DFT results

tetragonal LaYBi (I4/mmm) by r2SCAN meta-GGA -> bulk modulus 52 GPa